DFT results

intermediate of the gas-phase protolysis Ti(N(CH3)2)3Cp + HI → Ti(N(CH3)2)2CpI + HN(CH3)2, multiplicity = 1, with the newly formed H-N bond, the pre-existing Ti-N bond and no other reacting bond
functional: PW6B95-D3(BJ)//ωB97X-D3(BJ)
remark: not checked against measurements
enthalpy at 298 K with respect to the infinitely separated reactants: -109.9 kJ/mol

pre-reaction complex of the gas-phase protolysis MoF5 + HN(CH3)2 → Mo(N(CH3)2)F4 + HF, spin multiplicity 2
functional: PW6B95-D3(BJ)//ωB97X-D3(BJ)
remark: not checked against measurements
enthalpy at 298 K with respect to the infinitely separated reactants: -150.0 kJ/mol

pre-reaction complex of the gas-phase ligand exchange Hf(C2H5)Cl3 + Zn(C2H5)2 → Hf(C2H5)2Cl2 + Zn(C2H5)Cl, total electron spin 0
functional: r2SCAN-D4//ωB97X-D3(BJ)
remark: not checked against measurements
enthalpy at 298 K with respect to the infinitely separated reactants: -19.6 kJ/mol

reactant complex (RC) of the silylation RuF5(g) + SiH2Cl2(g) → Ru(SiHCl2)F4(g) + HF(g), 2S + 1 = 4
functional: ωB97M-V//ωB97X-D3(BJ)
remark: not checked against measurements
enthalpy at 298 K with respect to the infinitely separated reactants: -85.7 kJ/mol

post-reaction complex of the ligand exchange Rh(C2H5)2Cl + Zn(C2H5)2 → Rh(C2H5)3 + Zn(C2H5)Cl in the gas phase, total electron spin 0
functional: PW6B95-D3(BJ)//ωB97X-D3(BJ)
remark: not checked against measurements
enthalpy at 298 K with respect to the infinitely separated reactants: -148.0 kJ/mol

product complex of the gas-phase abstraction Si(CH3)3(N(CH3)2) + O → Si(CH3)3(N(CH2)(CH3)) + OH, triplet electronic state
functional: r2SCAN-D4//ωB97X-D3(BJ)
remark: not checked against measurements
enthalpy at 298 K with respect to the infinitely separated reactants: -104.0 kJ/mol

the product complex of the gas-phase protolysis Ti(N(CH3)2)2Cl2 + HI → Ti(N(CH3)2)Cl2I + HN(CH3)2, singlet
functional: PW6B95-D3(BJ)//ωB97X-D3(BJ)
remark: not checked against measurements
enthalpy at 298 K with respect to the infinitely separated reactants: -115.7 kJ/mol

the reactant complex of the gas-phase protolysis TaH3Cp2 + CH3CH2OH → TaH2(CH3CH2O)Cp2 + H2, singlet
functional: PBE0-D3(BJ)//ωB97X-D3(BJ)
remark: not checked against measurements
enthalpy at 298 K with respect to the infinitely separated reactants: -27.6 kJ/mol

reactant complex of the gas-phase protolysis Al(CH3CH(CH3)O)(CH3)2 + CH3CH2OH → Al(CH3CH2O)(CH3)2 + CH3CH(CH3)OH, total electron spin 0
functional: ωB97M-V//ωB97X-D3(BJ)
remark: not checked against measurements
enthalpy at 298 K with respect to the infinitely separated reactants: -87.3 kJ/mol

an intermediate of the gas-phase oxidative addition RhCl(CO) + SiHCl3 → RhH(SiCl3)Cl(CO), triplet, with both the old and the new bonds
functional: PW6B95-D3(BJ)//ωB97X-D3(BJ)
remark: not checked against measurements
enthalpy at 298 K with respect to the infinitely separated reactants: -36.6 kJ/mol

the product complex of the gas-phase abstraction Ru(Me-amd)2(CO)2 + OH → Ru(CH3NC(CH2)NCH3)(Me-amd)(CO)2 + H2O, doublet; Me-amd: N,N'-dimethylacetamidinate
functional: ωB97M-V//ωB97X-D3(BJ)
remark: not checked against measurements
enthalpy at 298 K with respect to the infinitely separated reactants: -111.5 kJ/mol

pre-reaction complex of the gas-phase ligand exchange BH2Br + AlH3 → BH3 + AlH2Br, total electron spin 0
functional: r2SCAN-D4//ωB97X-D3(BJ)
remark: not checked against measurements
enthalpy at 298 K with respect to the infinitely separated reactants: -138.1 kJ/mol

post-reaction complex of the ligand exchange IrCl3 + SiH2Cl2 → IrHCl2 + SiHCl3 in the gas phase, triplet electronic state
functional: ωB97M-V//ωB97X-D3(BJ)
remark: not checked against measurements; strong spin-orbit coupling is left out
enthalpy at 298 K with respect to the infinitely separated reactants: -145.9 kJ/mol

the reactant complex of the gas-phase abstraction Sc(acac)3 + CH3 → Sc(CH3C(O)CHC(CH2)O)(acac)2 + CH4, doublet; acac: acetylacetonate
functional: r2SCAN-D4//ωB97X-D3(BJ)
remark: not checked against measurements
enthalpy at 298 K with respect to the infinitely separated reactants: -7.7 kJ/mol

pre-reaction complex of the gas-phase ligand exchange Si(OCH3)4 + AlCl3 → SiCl(OCH3)3 + Al(CH3O)Cl2, total electron spin 0
functional: PBE0-D3(BJ)//ωB97X-D3(BJ)
remark: not checked against measurements
enthalpy at 298 K with respect to the infinitely separated reactants: -132.1 kJ/mol

reactant-side complex (gas-phase protolysis, NiCl2 + CH3CH2OH → Ni(CH3CH2O)Cl + HCl), triplet electronic state
functional: r2SCAN-D4//ωB97X-D3(BJ)
remark: not checked against measurements
enthalpy at 298 K with respect to the infinitely separated reactants: -96.3 kJ/mol

post-reaction complex of the ligand exchange Ni(CH2CHCH2)2 + GeH4 → NiH(CH2CHCH2) + GeH3CH2CHCH2 in the gas phase, total electron spin 0
functional: PW6B95-D3(BJ)//ωB97X-D3(BJ)
remark: not checked against measurements
enthalpy at 298 K with respect to the infinitely separated reactants: 16.5 kJ/mol

gas-phase reactant complex of WO2Cl2 + CH3C(O)OH -> WO2(CH3C(O)O)Cl + HCl (protolysis), total electron spin 0
functional: ωB97M-V//ωB97X-D3(BJ)
remark: not checked against measurements
enthalpy at 298 K with respect to the infinitely separated reactants: -66.9 kJ/mol

the product complex of the gas-phase ligand exchange TaH(CH3O)4 + SiH4 → TaH2(CH3O)3 + SiH3OCH3, singlet
functional: ωB97M-V//ωB97X-D3(BJ)
remark: not checked against measurements
enthalpy at 298 K with respect to the infinitely separated reactants: 7.6 kJ/mol

the reactant complex of the gas-phase protolysis YCl3 + (CH3)3CNH2 → Y((CH3)3CNH)Cl2 + HCl, singlet
functional: ωB97M-V//ωB97X-D3(BJ)
remark: not checked against measurements
enthalpy at 298 K with respect to the infinitely separated reactants: -164.0 kJ/mol

pre-reaction complex of the gas-phase ligand exchange Al(C2H5)(CH3)2 + Zn(C2H5)2 → Al(C2H5)2(CH3) + Zn(C2H5)(CH3), total electron spin 0
functional: r2SCAN-D4//ωB97X-D3(BJ)
remark: not checked against measurements
enthalpy at 298 K with respect to the infinitely separated reactants: -48.8 kJ/mol

an intermediate of the gas-phase ligand exchange Ta(CH3)Cl4 + Al(CH3)3 → Ta(CH3)2Cl3 + Al(CH3)2Cl, singlet, with both the old and the new bonds
functional: PBE0-D3(BJ)//ωB97X-D3(BJ)
remark: not checked against measurements
enthalpy at 298 K with respect to the infinitely separated reactants: -58.3 kJ/mol

gas-phase adduct of Ru(CH2CHCHCH2)(CO)2 with CH3OH preceding oxidative addition to form RuH(CH2CHCHCH2)(CH3O)(CO)2, total electron spin 0
functional: PBE0-D3(BJ)//ωB97X-D3(BJ)
remark: not checked against measurements
enthalpy at 298 K with respect to the infinitely separated reactants: -61.4 kJ/mol

post-reaction complex of the ligand exchange Ti(CH3)3Cl + Al(CH3)3 → Ti(CH3)4 + Al(CH3)2Cl in the gas phase, total electron spin 0
functional: r2SCAN-D4//ωB97X-D3(BJ)
remark: not checked against measurements
enthalpy at 298 K with respect to the infinitely separated reactants: -30.7 kJ/mol